Calculated properties

r²SCAN, for the best-conducting or the mean polarisation run on PtBeSi in F-43m (remark: above a zero of ε1 at 3.32 eV that is too damped to count) finished: energy of the lowest plasmon for the best-conducting or the mean polarisation = 18.82 eV